DFT results

InAl₂PAs₂ [I4̄m2] | GGA-PBEsol (remark: doubtful) | static εr 12.9